First-principles data

Calculations on an N atom (in C8H22MoN4; bonded to 2 C and Mo, and to W of the surface; N-C 1.45 to 1.47 Å, N-Mo 2.20 Å, N-surface W 2.12 Å) of reacted Mo(NMe2)4 (split into C8H22MoN4 (on W) and 2 × H (on W)) on bare W(110) (coverage 0.88 per nm²) with RPBE ΔSCF on r²SCAN+rVV10 geometries (remark: not checked against measurements; other products may be lower) yield a core-level N 1s binding-energy shift (relative to N bonded to 2 C and Mo in gaseous Mo(NMe2)4, after adding the adsorbate-free surface's work function) of 0.34 eV. With DFT-LDA, we obtain for boron-doped wurtzite GaN (8.33% of cation sites) ((0001) thin film under +3% biaxial strain, one quasirandom Ga44B4N48 supercell) (remark: not checked against measurements) a longitudinal sound speed along c at open circuit of 8.00 km/s. Calculations on Ir (space group Fm-3m) (in uniaxial strain normal to (111), lateral lattice held) with DFT (r2SCAN) (remark: not checked against measurements; in r2SCAN an instability sets in before the peak) yield an ideal strength in uniaxial strain (first peak of the true stress) of 53.7 GPa, an engineering tensile strain at the peak stress of 18 % and a ratio of the ideal strength to the longitudinal modulus of 0.072. Calculations on the reaction Si2H6(g) → Si2H5* + H* (dissociative adsorption) at the two atoms of one dimer (bare Si and bare Si) on adsorbate-free Si(001)-(2×1) with one P atom immediately below the reaction site (periodic surface cell, 2.36 nm²) with HSE06-D3(BJ)//r²SCAN+rVV10 (remark: r2SCAN+rVV10 missed its lab check on barriers; its electronic state is in doubt) yield an activation barrier (from the adsorbed state) of 0.46 eV, a transition-state energy (relative to the separated reactants) of -0.37 eV, a reverse barrier of 2.28 eV and an overall barrier (largest rise from any state to a later one) of 0.46 eV. Calculations on TiO2 (anatase, 16 f.u.) with Ti partially replaced by 1 Y and 1 Ta (stress-free P1 cell, most stable atomic arrangement found, axes from the ideal anatase lattice (a ≤ b), evaluated for a single domain at 0 K with strain clamped) with DFT-LDA (remark: the same calculation in r2SCAN+rVV10 missed its lab check; a very soft mode makes the permittivity uncertain along one axis; the cell is polar, so this may be a frozen ferroelectric's response) yield a lowest principal static permittivity of 25.0, a middle principal static permittivity of 50.1 and a highest principal static permittivity of 109. With r²SCAN with semicore states, we obtain for a Ga atom (bonded to 4 O at 1.81 to 1.92 Å) in amorphous phase of In-Ga-Zn-O with 1:3:2 cation stoichiometry (non-defective cell, melt-quench realization 1) (remark: such values missed their lab check; a learned potential made the glass) a quadrupole coupling C_Q of ⁷¹Ga of -15.4 MHz. Calculations on the aqueous conversion of [In(CN)(H2O)6]²⁺ (pentagonal bipyramidal, singlet, ligand bound by 1 C) to [In(CN)(H2O)5]²⁺ (octahedral, singlet, ligand bound by 1 C) (balanced by liquid water; ligand, in any protonation state: cyanide) with PBE0-D3(BJ)/SMD//B3LYP-D4 with no outer waters (remark: not checked against measurements) yield a standard Gibbs energy change at 25 °C of -22.1 kJ/mol. With HSE06 on r²SCAN geometries, we obtain for a Ga atom (bonded to 6 O; 3.92 Å from the defect) at interstitial H (charge +1; as a hydroxyl; nearest metals Ga at 2.3 Å, In at 2.6 Å, Ga at 2.6 Å, Zn at 2.7 Å and Ga at 2.9 Å) in amorphous InGaZnO4 (remark: such values missed their lab check; a learned potential made the glass) a quadrupole coupling C_Q of ⁷¹Ga of -7.1 MHz. With B2GP-PLYP-D3(BJ)//ωB97X-D3(BJ), we obtain for the gas-phase dissociative ionization e⁻ + Zn(allyl)2 → Zn(allyl) + allyl⁺ + 2 e⁻ (remark: not checked against measurements) a thermochemical threshold energy at 0 K of 10.30 eV. With rev-vdW-DF2//r²SCAN+rVV10, we obtain for the removal of one surface atom as Al(g) on N-covered Al(111) at a coverage of 10.9 N atoms/nm², starting from the clean surface (0.83 nm^2 surface supercell) (remark: not checked against measurements; a rebuilt layer, which a real surface needn't reach; an upper bound) a removal energy (at the easiest site found, with any ligands taken from the surface) of 4.17 eV. Calculations on adsorbed HCOO on the (111) surface of molybdenum (cell cross-section 1.2 nm^2) with r²SCAN+rVV10//rev-vdW-DF2 (remark: the surface itself rearranges) yield a mean formation energy per adsorbate (11.6 per nm², against H2O(g), CH4(g) and H2(g)) of 1.06 eV. With RPBE//r²SCAN+rVV10, we obtain for the reaction 2 N(surface) + 3/2 O2(g) → 3 O(surface) + N2(g) on initially bare β-Si3N4(10-10), after replacing 2 N by 3 O at 6.0 places per nm² (1.32 nm² cell) (remark: not checked against measurements; the slab may be too thin) a mean reaction energy (from zero up to this coverage) of -10.20 eV. Calculations on CH4* decomposition into CH3* and H* on rhodium (111) precovered with 6.0 CH3 nm⁻² (cell cross-section 1.01 nm^2) with rev-vdW-DF2 (remark: the search may have missed a lower arrangement of the layer) yield a C-H distance in the transition state (breaking bond) of 1.51 Å, a magnitude of the transition state's imaginary frequency (rigid slab) of 897 cm-1, a net Bader charge on the adsorbate in the transition state of -0.05 e and a zero-point correction to the forward barrier of -0.12 eV. Calculations on S_i migration in low quartz (SiO2) (path: the lowest for long-range travel along one line, charge -2) with DFT (r2SCAN) (remark: a rival form or path lies close; it may have changed its form; not checked against measurements) yield a migration barrier at -2% biaxial strain in the (001) plane of 0.445 eV. With PBEsol on r²SCAN+rVV10 geometries, we obtain for Y_Hf–V_O complex at the 180° (100) domain wall in orthorhombic Pca2_1 HfO2 (with the tetragonal pattern reversed and the polar layers in register, charge +1, defect at (0, 0, 0) and (0.25, -0.25, 0.25) of the non-polar parent's cell, 3-fold O site, one defect per 51 Å² of wall) (remark: not checked against measurements; the defect changes its form as the wall passes; a layer can be half reversed, so the wall's places are only nominal; the wall slides freely from some places; the wall is held partway through a step, so it depends on the defects' spacing; uncorrected for its images' field, which can attract the wall) a binding energy to the wall (positive if they attract) of 1.278 eV. With rev-vdW-DF2, we obtain for 1T-PtS2 (monolayer, free-standing), defect: Ti adatom a most stable charge with Fermi level in mid gap of 0.00 e.